Relaxed structures from a DFT study of these cases, among others:
- the reaction N(surface) + 3 HBr(g) → 3 Br(surface) + NH3(g) on initially bare GaN(10-10), after replacing 1.0 N per nm² by 3 Br each
- the reaction N(surface) + 3/2 Br2(g) → 3 Br(surface) + 1/2 N2(g) on initially bare GaN(10-10), after replacing 1.0 N per nm² by 3 Br each
- the removal of one surface atom as GaBr3(g) on initially bare GaN(10-10), after replacing 1.0 N per nm² by 3 Br each
- the reaction N(surface) + 3 HBr(g) → 3 Br(surface) + NH3(g) on initially bare GaN(10-10), after replacing 2.0 N per nm² by 3 Br each
- the reaction N(surface) + 3/2 Br2(g) → 3 Br(surface) + 1/2 N2(g) on initially bare GaN(10-10), after replacing 2.0 N per nm² by 3 Br each
- the removal of one surface atom as GaBr3(g) on initially bare GaN(10-10), after replacing 2.0 N per nm² by 3 Br each
- the reaction N(surface) + 3 HBr(g) → 3 Br(surface) + NH3(g) on initially bare GaN(10-10), after replacing 3.0 N per nm² by 3 Br each
- the reaction N(surface) + 3/2 Br2(g) → 3 Br(surface) + 1/2 N2(g) on initially bare GaN(10-10), after replacing 3.0 N per nm² by 3 Br each

They can include metastable forms and reference structures, such as a clean host or a free molecule. Learned potentials proposed many of the starting structures, and made any amorphous part.

The surface at one coverage (Br3Ga48N47), relaxed in r2SCAN+rVV10 with the first 48 atoms held:
98
Lattice="10.8451 0 0 -4.9375 9.0948 0 0 0 29" pbc="T T F"
N 8.517 0.959 2
N 0.464 2.475 2
N 3.256 3.991 2
N 6.048 5.507 2
N -2.005 7.022 2
N 0.787 8.538 2
Ga 1.319 0.9 2.248
Ga 4.111 2.416 2.248
Ga 6.903 3.932 2.249
Ga -1.15 5.448 2.248
Ga 1.642 6.963 2.248
Ga 4.434 8.479 2.248
Ga 6.825 0.746 2.797
Ga -1.228 2.262 2.797
Ga 1.564 3.777 2.797
Ga 4.356 5.293 2.797
Ga -3.697 6.809 2.797
Ga -0.904 8.325 2.797
N 3.105 0.939 2.881
N 5.897 2.455 2.882
N -2.155 3.97 2.882
N 0.637 5.486 2.881
N 3.429 7.002 2.881
N -4.624 8.518 2.881
N 7.118 0.207 4.729
N -0.935 1.723 4.729
N 1.857 3.238 4.729
N 4.649 4.754 4.729
N -3.404 6.27 4.729
N -0.612 7.786 4.729
Ga -0.011 0.02 4.779
Ga 2.781 1.536 4.779
Ga 5.574 3.052 4.779
Ga -2.48 4.567 4.779
Ga 0.313 6.083 4.779
Ga 3.105 7.599 4.779
N 1.699 0.199 5.649
Ga 8.215 1.515 5.622
N 4.491 1.715 5.649
Ga 0.163 3.03 5.622
N 7.283 3.232 5.65
Ga 2.955 4.546 5.622
N -0.77 4.747 5.649
Ga 5.747 6.062 5.622
N 2.023 6.262 5.649
Ga -2.306 7.577 5.622
N 4.815 7.778 5.649
Ga 0.486 9.093 5.622
Ga 1.396 0.752 7.506
N 8.49 0.968 7.498
Ga 4.184 2.281 7.501
N 0.47 2.467 7.489
Ga 6.985 3.786 7.506
N 3.259 3.985 7.47
Ga -1.102 5.311 7.48
N 6.053 5.498 7.485
Ga 1.713 6.832 7.485
N -1.998 7.049 7.499
Ga 4.522 8.365 7.479
N 0.782 8.547 7.488
N 0.615 5.487 8.306
N 3.439 7.021 8.304
Ga 6.781 0.75 8.436
N 3.105 0.984 8.438
Ga 9.598 2.291 8.367
N 5.86 2.479 8.438
Ga 1.565 3.81 8.367
N -2.171 3.999 8.398
Ga 4.331 5.313 8.361
Ga -3.712 6.84 8.369
Ga -0.885 8.363 8.437
N -4.639 8.546 8.397
Ga 0.263 5.953 10.158
Ga 3.24 7.571 10.157
N 7.151 0.147 10.274
Ga 2.623 1.531 10.255
N 9.911 1.692 10.268
Ga 5.663 3.183 10.254
N 1.874 3.305 10.271
Ga -2.445 4.547 10.338
N 4.59 4.779 10.253
N -3.382 6.252 10.271
N -0.581 7.723 10.275
Ga 5.894 9.072 10.336
Ga 8.111 1.629 10.912
Ga 0.088 3.154 10.912
Ga 5.679 6.189 10.922
N 1.928 6.436 10.927
Ga -2.347 7.725 10.914
N 1.677 0.19 11.121
N 7.301 3.245 11.121
N -0.762 4.733 11.128
N 4.819 7.765 11.126
Ga 2.841 4.782 11.237
Ga 0.967 8.204 11.391
Br 4.49 1.714 11.785
Br 3.182 4.489 13.501
Br 0.904 8.316 13.681

The surface at one coverage (Br6Ga48N46), relaxed in r2SCAN+rVV10 with the first 48 atoms held:
100
Lattice="10.8451 0 0 -4.9375 9.0948 0 0 0 29" pbc="T T F"
N 8.517 0.959 2
N 0.464 2.475 2
N 3.256 3.991 2
N 6.048 5.507 2
N -2.005 7.022 2
N 0.787 8.538 2
Ga 1.319 0.9 2.248
Ga 4.111 2.416 2.248
Ga 6.903 3.932 2.249
Ga -1.15 5.448 2.248
Ga 1.642 6.963 2.248
Ga 4.434 8.479 2.248
Ga 6.825 0.746 2.797
Ga -1.228 2.262 2.797
Ga 1.564 3.777 2.797
Ga 4.356 5.293 2.797
Ga -3.697 6.809 2.797
Ga -0.904 8.325 2.797
N 3.105 0.939 2.881
N 5.897 2.455 2.882
N -2.155 3.97 2.882
N 0.637 5.486 2.881
N 3.429 7.002 2.881
N -4.624 8.518 2.881
N 7.118 0.207 4.729
N -0.935 1.723 4.729
N 1.857 3.238 4.729
N 4.649 4.754 4.729
N -3.404 6.27 4.729
N -0.612 7.786 4.729
Ga -0.011 0.02 4.779
Ga 2.781 1.536 4.779
Ga 5.574 3.052 4.779
Ga -2.48 4.567 4.779
Ga 0.313 6.083 4.779
Ga 3.105 7.599 4.779
N 1.699 0.199 5.649
Ga 8.215 1.515 5.622
N 4.491 1.715 5.649
Ga 0.163 3.03 5.622
N 7.283 3.232 5.65
Ga 2.955 4.546 5.622
N -0.77 4.747 5.649
Ga 5.747 6.062 5.622
N 2.023 6.262 5.649
Ga -2.306 7.577 5.622
N 4.815 7.778 5.649
Ga 0.486 9.093 5.622
Ga 1.384 0.8 7.451
N 8.514 1 7.541
Ga 4.202 2.294 7.474
N 0.415 2.489 7.491
Ga 6.98 3.791 7.509
N 3.259 3.997 7.48
Ga -1.081 5.304 7.499
N 6.055 5.498 7.504
Ga 1.703 6.83 7.472
N -2.011 6.997 7.461
Ga 4.476 8.361 7.471
N 0.818 8.562 7.487
N -4.621 8.52 8.247
N 3.108 0.939 8.27
N 3.408 7.007 8.315
Ga -0.911 8.338 8.322
N 5.9 2.5 8.432
Ga 1.538 3.786 8.384
Ga 4.342 5.317 8.415
N 0.6 5.503 8.401
Ga -3.703 6.838 8.38
Ga 6.834 0.771 8.502
Ga -1.227 2.28 8.544
N -2.18 4.018 8.518
Ga 2.92 1.477 10.112
N 1.917 3.158 10.139
Ga -4.874 8.988 10.062
Ga 5.37 3.043 10.238
Ga 8.263 4.737 10.246
Ga 0.432 6.221 10.207
Ga 3.061 7.444 10.18
N -0.651 7.796 10.152
N 4.622 4.813 10.329
N -3.451 6.425 10.336
N 7.124 0.112 10.355
N -0.855 1.643 10.353
N 1.63 0.357 11.013
N 4.715 7.92 10.965
Ga 5.346 0.053 11.108
N 4.485 1.675 11.065
Ga 2.815 4.547 11.096
N 2.033 6.214 11.108
Ga -2.315 7.834 11.204
Ga 0.724 2.203 11.336
Ga 5.608 6.266 11.284
Ga 8.709 0.609 11.411
Br 7.221 3.204 11.781
Br -0.775 4.79 11.825
Br 1.918 3.193 13.239
Br -0.879 8.142 13.205
Br 6.004 6.011 13.546
Br 8.931 0.916 13.683

The surface at one coverage (Br9Ga48N45), relaxed in r2SCAN+rVV10 with the first 48 atoms held:
102
Lattice="10.8451 0 0 -4.9375 9.0948 0 0 0 29" pbc="T T F"
N 8.517 0.959 2
N 0.464 2.475 2
N 3.256 3.991 2
N 6.048 5.507 2
N -2.005 7.022 2
N 0.787 8.538 2
Ga 1.319 0.9 2.248
Ga 4.111 2.416 2.248
Ga 6.903 3.932 2.249
Ga -1.15 5.448 2.248
Ga 1.642 6.963 2.248
Ga 4.434 8.479 2.248
Ga 6.825 0.746 2.797
Ga -1.228 2.262 2.797
Ga 1.564 3.777 2.797
Ga 4.356 5.293 2.797
Ga -3.697 6.809 2.797
Ga -0.904 8.325 2.797
N 3.105 0.939 2.881
N 5.897 2.455 2.882
N -2.155 3.97 2.882
N 0.637 5.486 2.881
N 3.429 7.002 2.881
N -4.624 8.518 2.881
N 7.118 0.207 4.729
N -0.935 1.723 4.729
N 1.857 3.238 4.729
N 4.649 4.754 4.729
N -3.404 6.27 4.729
N -0.612 7.786 4.729
Ga -0.011 0.02 4.779
Ga 2.781 1.536 4.779
Ga 5.574 3.052 4.779
Ga -2.48 4.567 4.779
Ga 0.313 6.083 4.779
Ga 3.105 7.599 4.779
N 1.699 0.199 5.649
Ga 8.215 1.515 5.622
N 4.491 1.715 5.649
Ga 0.163 3.03 5.622
N 7.283 3.232 5.65
Ga 2.955 4.546 5.622
N -0.77 4.747 5.649
Ga 5.747 6.062 5.622
N 2.023 6.262 5.649
Ga -2.306 7.577 5.622
N 4.815 7.778 5.649
Ga 0.486 9.093 5.622
N 8.493 0.952 7.45
Ga 1.393 0.754 7.504
Ga 4.194 2.286 7.493
N 0.466 2.474 7.466
Ga 6.96 3.78 7.499
N 3.247 4.001 7.479
Ga -1.099 5.315 7.488
N 6.041 5.498 7.456
Ga 1.74 6.857 7.509
N -1.992 7.029 7.477
Ga 4.518 8.364 7.492
N 0.791 8.539 7.499
Ga 1.53 3.822 8.288
Ga 7.131 6.825 8.343
Ga 6.824 0.777 8.418
N 3.114 0.965 8.387
Ga 9.614 2.245 8.419
N 5.87 2.457 8.399
N -2.142 3.986 8.385
Ga 4.352 5.283 8.446
Ga -0.911 8.342 8.386
N 6.214 8.518 8.381
N 0.615 5.528 8.452
N 3.431 7.03 8.454
N 9.828 1.576 10.13
Ga 8.18 4.426 10.193
N 4.7 4.725 10.209
Ga 0.288 6.108 10.244
N -3.361 6.209 10.177
Ga 3.296 7.728 10.25
Ga 0.07 0.094 10.27
N 7.118 0.17 10.305
Ga 2.884 1.301 10.287
Ga 5.557 3.053 10.294
N -0.621 7.768 10.291
Br 1.698 3.324 10.619
Ga 5.737 6.03 10.917
N 1.74 0.121 11.071
Ga 8.251 1.624 11.065
N 7.241 3.153 11.099
Ga -2.415 7.581 11.091
Ga 5.439 0 11.173
N 4.512 1.68 11.19
N 4.947 7.737 11.219
Br 2.098 6.297 11.83
Br -0.932 4.852 11.933
Ga 4.27 2.052 13.068
Ga 5.04 8.04 13.101
Br 9.201 1.199 13.423
Br -3.545 7.078 13.486
Br 0.369 8.865 13.6
Br 2.179 2.089 14
Br 5.625 3.645 13.994
Br 3.897 6.918 14.735

The surface at one coverage (Br12Ga48N44), relaxed in r2SCAN+rVV10 with the first 48 atoms held:
104
Lattice="10.8451 0 0 -4.9375 9.0948 0 0 0 29" pbc="T T F"
N 8.517 0.959 2
N 0.464 2.475 2
N 3.256 3.991 2
N 6.048 5.507 2
N -2.005 7.022 2
N 0.787 8.538 2
Ga 1.319 0.9 2.248
Ga 4.111 2.416 2.248
Ga 6.903 3.932 2.249
Ga -1.15 5.448 2.248
Ga 1.642 6.963 2.248
Ga 4.434 8.479 2.248
Ga 6.825 0.746 2.797
Ga -1.228 2.262 2.797
Ga 1.564 3.777 2.797
Ga 4.356 5.293 2.797
Ga -3.697 6.809 2.797
Ga -0.904 8.325 2.797
N 3.105 0.939 2.881
N 5.897 2.455 2.882
N -2.155 3.97 2.882
N 0.637 5.486 2.881
N 3.429 7.002 2.881
N -4.624 8.518 2.881
N 7.118 0.207 4.729
N -0.935 1.723 4.729
N 1.857 3.238 4.729
N 4.649 4.754 4.729
N -3.404 6.27 4.729
N -0.612 7.786 4.729
Ga -0.011 0.02 4.779
Ga 2.781 1.536 4.779
Ga 5.574 3.052 4.779
Ga -2.48 4.567 4.779
Ga 0.313 6.083 4.779
Ga 3.105 7.599 4.779
N 1.699 0.199 5.649
Ga 8.215 1.515 5.622
N 4.491 1.715 5.649
Ga 0.163 3.03 5.622
N 7.283 3.232 5.65
Ga 2.955 4.546 5.622
N -0.77 4.747 5.649
Ga 5.747 6.062 5.622
N 2.023 6.262 5.649
Ga -2.306 7.577 5.622
N 4.815 7.778 5.649
Ga 0.486 9.093 5.622
Ga 1.366 0.767 7.477
N 8.536 0.965 7.452
Ga 4.153 2.277 7.467
N 0.468 2.501 7.469
Ga 6.994 3.825 7.481
N 3.244 3.982 7.489
Ga -1.061 5.324 7.502
N 6.052 5.5 7.485
N -1.99 7.031 7.503
Ga 4.465 8.301 7.516
N 0.771 8.527 7.493
Ga 1.754 6.83 7.552
Ga 6.835 0.761 8.261
N 3.079 0.949 8.337
N 5.921 2.46 8.325
Ga 9.615 2.258 8.411
Ga 1.554 3.807 8.419
N -2.159 3.992 8.443
Ga 4.297 5.365 8.359
Ga 7.132 6.837 8.359
N 3.424 7.002 8.353
Ga -0.91 8.36 8.444
N 6.176 8.516 8.4
N 0.603 5.526 8.51
Ga 5.473 2.903 10.099
Ga 0.07 0.186 10.183
Ga 2.702 1.46 10.19
N -0.89 1.753 10.179
Ga -2.332 4.592 10.25
N 4.671 4.68 10.205
N -3.369 6.222 10.21
N 1.855 3.229 10.257
Ga 0.233 6.093 10.339
N -0.631 7.81 10.361
Br 7.35 0.202 10.548
N 4.331 1.825 11.037
Ga 5.831 5.869 11.031
N 1.679 0.182 11.064
Ga 0.144 2.974 11.104
Ga -2.419 7.659 11.122
Ga 3.179 4.099 11.267
N -0.755 4.714 11.343
Ga 5.07 0.169 11.472
Br 2.11 6.241 11.822
Br 7.128 3.37 11.863
Br 5.103 7.608 12.349
Ga -0.976 4.726 13.329
Br 0.446 2.466 13.402
Br -2.263 6.954 13.423
Br 3.898 3.681 13.574
Br 5.636 0.032 13.694
Br 8.398 3.816 14.89
Br 0.636 5.775 14.964
Ga 2.783 4.771 15.507
Br 4.079 6.564 16.033
Br 2.491 3.019 16.91

The surface at one coverage (Br12Ga48N44), relaxed in r2SCAN+rVV10 with the first 48 atoms held:
104
Lattice="10.8451 0 0 -4.9375 9.0948 0 0 0 29" pbc="T T F"
N 8.517 0.959 2
N 0.464 2.475 2
N 3.256 3.991 2
N 6.048 5.507 2
N -2.005 7.022 2
N 0.787 8.538 2
Ga 1.319 0.9 2.248
Ga 4.111 2.416 2.248
Ga 6.903 3.932 2.249
Ga -1.15 5.448 2.248
Ga 1.642 6.963 2.248
Ga 4.434 8.479 2.248
Ga 6.825 0.746 2.797
Ga -1.228 2.262 2.797
Ga 1.564 3.777 2.797
Ga 4.356 5.293 2.797
Ga -3.697 6.809 2.797
Ga -0.904 8.325 2.797
N 3.105 0.939 2.881
N 5.897 2.455 2.882
N -2.155 3.97 2.882
N 0.637 5.486 2.881
N 3.429 7.002 2.881
N -4.624 8.518 2.881
N 7.118 0.207 4.729
N -0.935 1.723 4.729
N 1.857 3.238 4.729
N 4.649 4.754 4.729
N -3.404 6.27 4.729
N -0.612 7.786 4.729
Ga -0.011 0.02 4.779
Ga 2.781 1.536 4.779
Ga 5.574 3.052 4.779
Ga -2.48 4.567 4.779
Ga 0.313 6.083 4.779
Ga 3.105 7.599 4.779
N 1.699 0.199 5.649
Ga 8.215 1.515 5.622
N 4.491 1.715 5.649
Ga 0.163 3.03 5.622
N 7.283 3.232 5.65
Ga 2.955 4.546 5.622
N -0.77 4.747 5.649
Ga 5.747 6.062 5.622
N 2.023 6.262 5.649
Ga -2.306 7.577 5.622
N 4.815 7.778 5.649
Ga 0.486 9.093 5.622
N 6.021 5.514 7.45
N -2.015 7.002 7.44
Ga 1.35 0.772 7.477
N 8.524 0.967 7.516
Ga 4.202 2.304 7.471
N 0.468 2.476 7.494
Ga 6.998 3.83 7.471
N 3.268 3.991 7.502
Ga -1.024 5.305 7.538
Ga 1.688 6.782 7.547
Ga 4.486 8.341 7.5
N 0.816 8.546 7.478
Ga -0.927 8.346 8.224
N 3.08 0.928 8.306
N 5.932 2.487 8.34
N 0.643 5.468 8.339
Ga 6.817 0.761 8.421
Ga -1.205 2.293 8.416
Ga 1.539 3.846 8.42
Ga 4.342 5.316 8.411
Ga -3.704 6.826 8.366
N 6.186 8.548 8.443
N 8.682 3.975 8.463
N 3.412 7.042 8.503
Ga 2.919 1.51 10.105
N 7.348 6.225 10.098
Ga 5.618 3.046 10.152
Ga 8.183 4.603 10.227
N 7.15 0.243 10.329
N -0.866 1.734 10.305
N 1.905 3.155 10.262
N 4.679 4.753 10.265
Ga 3.133 7.647 10.33
Ga 5.793 9.038 10.263
Br -0.589 7.518 10.423
N 4.511 1.8 10.939
Ga 5.777 6.147 11.025
Ga 8.248 1.602 11.133
Ga 0.361 2.841 11.345
N 7.195 3.202 11.269
Ga 3.214 4.115 11.29
Ga 5.488 0.313 11.401
N 4.8 7.775 11.355
Br 1.803 0.069 11.693
Br 2.006 6.14 11.834
Br -1.003 4.752 11.946
Ga 6.626 3.592 13.091
Br 6.882 5.974 13.255
Br 8.732 1.155 13.406
Ga 4.811 8.029 13.376
Br 4.208 3.598 13.455
Br 1.043 2.87 13.584
Br 0.465 8.89 13.633
Br 3.464 6.848 14.816
Br -4.336 8.744 14.84
Br 7.122 3.208 15.306
